r2SCAN run on K2ZrPoO6 (P4/mmm), P4/mmm ordering, 67% unlike pairs finished: density = 5.586 g/cm³, mean distance to the nearest neighbour = 2.211 Å
r2SCAN run on Cr2TaHfC4 (P2/m) (remark: not the ground state) finished: density = 10.18 g/cm³, mean distance to the nearest neighbour = 2.154 Å, lattice constant a = 5.213 Å, lattice constant b = 3.137 Å, lattice constant c = 5.439 Å, β of the conventional cell = 110.2 °
r2SCAN run on Pt7Al (Fm-3m) finished: density = 19.20 g/cm³, mean distance to the nearest neighbour = 2.772 Å, lattice constant a = 7.840 Å, mean distance from the Pt site to its 12 nearest neighbours = 2.772 Å
PBEsol run on BaAg2GeSi (I4mm) finished: density = 7.022 g/cm³, mean distance to the nearest neighbour = 2.710 Å, lattice constant a = 4.527 Å, lattice constant c = 10.47 Å, mean distance from the Ba site to its 16 nearest neighbours = 3.445 Å
r2SCAN run on Mg2RuPdZn (Imm2) finished: density = 6.376 g/cm³, mean distance to the nearest neighbour = 2.580 Å, lattice constant a = 3.695 Å, lattice constant b = 7.631 Å, lattice constant c = 5.938 Å, mean distance from the Mg site to its 15 nearest neighbours = 3.104 Å
HSE06 run on MgHgZn2TeSe3 (Cm), Cm ordering, 50% unlike pairs finished: density = 5.574 g/cm³, mean distance to the nearest neighbour = 2.534 Å, lattice constant a = 11.89 Å, lattice constant b = 8.485 Å, lattice constant c = 8.507 Å, β of the conventional cell = 90.34 °
r2SCAN run on W2CoPt (Pmmm) finished: density = 17.96 g/cm³, mean distance to the nearest neighbour = 2.621 Å, lattice constant a = 2.712 Å, lattice constant b = 3.868 Å, lattice constant c = 5.478 Å, mean distance from the Co site to its 12 nearest neighbours = 2.697 Å
PBEsol run on Cd2Fe2Ge2N (C2/m) finished: density = 7.746 g/cm³, mean distance to the nearest neighbour = 2.159 Å, lattice constant a = 9.847 Å, lattice constant b = 4.102 Å, lattice constant c = 6.719 Å, β of the conventional cell = 128.5 °
PBEsol run on ZnHg5S2Te4 (P3m1) finished: density = 7.499 g/cm³, mean distance to the nearest neighbour = 2.654 Å, lattice constant a = 4.406 Å, lattice constant c = 21.64 Å, mean distance from the Zn site to its 4 nearest neighbours = 2.656 Å
r²SCAN+rVV10 run on Pt2Se3 (R-3m) finished: density = 10.24 g/cm³, mean distance to the nearest neighbour = 2.487 Å, lattice constant a = 3.744 Å, lattice constant c = 50.26 Å, mean distance from the Pt site to its 6 nearest neighbours = 2.543 Å
r2SCAN run on Hf4Zr2InBi2 (Amm2) finished: density = 11.41 g/cm³, mean distance to the nearest neighbour = 2.923 Å, lattice constant a = 4.052 Å, lattice constant b = 13.31 Å, lattice constant c = 7.715 Å, mean distance from the In site to its 9 nearest neighbours = 2.886 Å
r2SCAN run on BeHg3STe3 (Amm2) finished: density = 7.194 g/cm³, mean distance to the nearest neighbour = 2.525 Å, lattice constant a = 4.358 Å, lattice constant b = 8.744 Å, lattice constant c = 12.43 Å, mean distance from the Be site to its 4 nearest neighbours = 2.495 Å
r2SCAN run on RbHg4Bi3 (P4/mmm) finished: density = 9.500 g/cm³, mean distance to the nearest neighbour = 3.157 Å, lattice constant a = 5.702 Å, lattice constant c = 8.143 Å, mean distance from the Hg site to its 9 nearest neighbours = 3.475 Å
r²SCAN+D3(BJ) run on TiWS3Se (R3m) finished: density = 5.914 g/cm³, mean distance to the nearest neighbour = 2.436 Å, lattice constant a = 3.279 Å, lattice constant c = 36.81 Å, mean distance from the W site to its 6 nearest neighbours = 2.474 Å
r2SCAN run on SrPd2Si2 (P4/nmm) finished: density = 6.398 g/cm³, mean distance to the nearest neighbour = 2.635 Å, lattice constant a = 4.310 Å, lattice constant c = 9.964 Å, mean distance from the Si site to its first shell of neighbours = 2.484 Å
r2SCAN run on HfZrTi2Pd2 (I4/mmm), I4/mmm ordering, 80% unlike pairs finished: density = 8.985 g/cm³, mean distance to the nearest neighbour = 2.811 Å, lattice constant a = 4.503 Å, lattice constant c = 21.08 Å